Calculated properties

HSE06-D3(BJ)//r2SCAN+rVV10 gives the reaction O-H* + Ti(OEt)4 → O-Ti(OEt)3* + EtOH (first ligand exchange) on hydroxylated anatase TiO2(001), with 4.7 terminal OH per nm² (1.28 nm² cell) (remark: r2SCAN+rVV10 missed its lab check on barriers; no saddle was found; other bonds change too; the barrier from the intact adsorbed state is unknown; the path ends above the lowest product, and the step's own rise may be far lower; the path is probably at a poor site) an overall barrier (largest rise from any state to a later one, desorption included) of 0.50 eV.

r2SCAN on HSE06 geometries gives the Cl-F pair (Cl_O–Fᵢ) in monoclinic ZrO₂ (charge +1, spin 1/2, on the O site with 3 Zr at a mean 2.09 Å, about C1 symmetry, nucleus: Cl with 1 O at 2.21 Å, 4 Zr at 2.47 to 2.92 Å and 1 F at 2.49 Å, part of the defect, 2.21 Å from the atom with the most spin) (remark: this charge is never the stable one; the isotropic part lacks core polarization; in a test radical the isotropic part was over 25% off the all-electron value) an isotropic ³⁵Cl hyperfine coupling a of 93.5 MHz and an axial ³⁵Cl hyperfine coupling b (A∥ = a + 2b) of 49.4 MHz.

DD-PBE0 on HSE06 geometries predicts that the Al-Li pair (Al_Ga–Li_Ga) in beta-Ga₂O₃ (charge +1, spin 3/2, on the Ga site with 4 O at a mean 1.84 Å and the Ga site with 6 O at a mean 2.00 Å, about C1 symmetry, nucleus: O with 1 Al at 1.94 Å, 1 Li at 1.94 Å and 1 Ga at 2.05 Å, with the most spin) (remark: the ground state is unsure) has an isotropic ¹⁷O hyperfine coupling a of -17.0 MHz, an axial ¹⁷O hyperfine coupling b (A∥ = a + 2b) of -44.6 MHz, a quadrupole coupling eQVzz/h of ¹⁷O of -15.1 MHz and a net spin on the atom (in its Voronoi cell) of 0.919 electrons.

LC-ωPBE-D3(BJ)/SMD//B3LYP-D4 predicts that hydrolytic Si–O cleavage facilitated by aqueous F⁻ in a Si(OSiH₃)₃-OH cluster representing SiO₂ (3 additional explicit water molecules, 1 M etchant, associative pathway, not the lowest path found) (remark: this method missed its lab check) has a Gibbs energy barrier at 25 °C (largest rise from the reactants or any minimum reached first) of 74.5 kJ/mol.